Computed values

CH₃CH₂OH* → CH₂CH₂OH* + H* on acac-precovered Mo(110) (2.3 acac/nm²) (1.75 nm² cell, acac: acetylacetonate) was studied in harmonic transition-state theory on optB88-vdW//rev-vdW-DF2 (remark: the same calculation in rev-vdW-DF2 missed its lab check on clean surfaces' barriers; the layer has a lower arrangement that the search missed; any barrier to entering the layer is left out), where its log10 of the reactive uptake coefficient at 300 °C, excluding site blocking by the layer equals -4.0.
the reaction RuOF4* → RuF4* + O* on Ru(0001) precovered with 4.9 C2H5 per nm² (1.02 nm² cell) was studied in harmonic transition-state theory on RPBE//rev-vdW-DF2 (remark: the layer has a lower arrangement that the search missed; the saddle has no imaginary mode on a rigid slab; the search may have missed a lower arrangement of the layer; any barrier to entering the layer is left out; may be too fast, as any rise to the separated fragments isn't counted), where its log10 of the reactive uptake coefficient at 300 °C, excluding site blocking by the layer equals 0.0.
the decomposition of *HCOOH to *HCO and *OH on PF₃-modified Rh(111) (PF₃ coverage 3.0 nm⁻²) (1.01 nm² cell) was studied in harmonic transition-state theory on RPBE//rev-vdW-DF2 (remark: the barrier may be too high, as the path starts above the reactants' lowest state; any barrier to entering the layer is left out), where its log10 of the reactive uptake coefficient at 300 °C, excluding site blocking by the layer equals -12.3.
the splitting of surface-bound HCOOH into surface-bound HCOO and H on the iridium (111) surface already carrying 1.9 cyclopentadienyl ligands per square nanometer (1.61 nm² cell) was studied in harmonic transition-state theory on r²SCAN+rVV10//rev-vdW-DF2 (remark: the same calculation in rev-vdW-DF2 missed its lab check on clean surfaces' barriers; the layer has a lower arrangement that the search missed; any barrier to entering the layer is left out), where its log10 of the reactive uptake coefficient at 300 °C, excluding site blocking by the layer equals 0.0.